At the DFT (r2SCAN) level, Ac$_2$SnTe in I4$_1$/amd shows an energy of formation of -1.41 eV/atom.
According to hybrid DFT (HSE06), Na2Zn2Mo2O9 in P-3c1 has an energy of formation of -1.86 eV/atom.
According to DFT (r2SCAN), ZnAu$_2$SiO$_4$ in Pc has an energy of formation of -1.37 eV/atom.
At the r2SCANh level, Zn$_8$GeSi$_7$Sb$_4$As$_{12}$ in P1 shows an energy of formation of -0.21 eV/atom.
At the r2SCAN+rVV10 level, NiPtF$_6$ in R-3 shows an energy of formation of -1.85 eV/atom.
According to r2SCAN+rVV10, MgZn$_4$O$_5$ in I4/m has an energy of formation of -1.88 eV/atom.
According to DFT (r2SCAN), W$_2$Ir$_3$B$_5$ in P-6m2 has an energy of formation of -0.13 eV/atom.
At the DFT (r2SCAN) level, CrB-type ScSi (no spin) shows an energy of formation of -0.87 eV/atom.
According to hybrid DFT (HSE06), Ra$_2$MoO$_5$ in P1 has an energy of formation of -2.47 eV/atom.
According to HSE06+D3, Sb(SO$_4$)F$_3$ in P2$_1$2$_1$2$_1$ has an energy of formation of -1.68 eV/atom.
According to r2SCAN+U+rVV10, PbCuF$_6$ in P-1 has an energy of formation of -2.01 eV/atom.
According to DFT (r2SCAN), NdIrSi$_3$ in I4mm has an energy of formation of -0.86 eV/atom.